{"formula": "BaFe2P2I2", "sg": "Immm", "case": "spins alternating (100) planes", "xc": "DFT-PBE", "net moment [μB per atom]": 0.00}
{"formula": "MgAgAs-type ErNiSb", "case": "(001)-plane biaxial strain: -2.25%", "xc": "DFT-r2SCAN", "net moment [μB per atom]": 1.00}
{"formula": "TiV3O6", "sg": "R3", "case": "+1% biaxial strain in the (0001) plane", "xc": "DFT-r2SCAN", "net moment [μB per atom]": 0.15}
{"formula": "VS2", "sg": "Imma, No. 74", "xc": "DFT-PBE", "net moment [μB per atom]": 0.33}